{"formula": "BiIn2BaSb", "sg": "P-3m1", "xc": "r²SCAN+rVV10", "bulk modulus [GPa]": 38}